cobalt monosilicide (CoSi) [P2₁3], H trapped at a vacancy of Si, H neighboring 3 Co, incl. Si vacancy formation, μ_H from H₂(g), μ_Si from pure Si; PBEsol on rescaled r²SCAN geometries (remark: not checked against measurements); energy of solution ΔE_sol (ZPE not included): 2.40 eV; dissolution energy with r2SCAN zero-point correction: 2.47 eV
Ti(N(CH₃)₂)Cl₂ adsorbed on the Si/Ti-terminated Ti₅Si₃(0001) surface; RPBE//rev-vdW-DF2 (remark: the same calculation in rev-vdW-DF2 missed its lab check; the program warned about an electronic state); formation energy relative to Ti(s), CH₄(g), NH₃(g), HCl(g) and H₂(g): -2.56 eV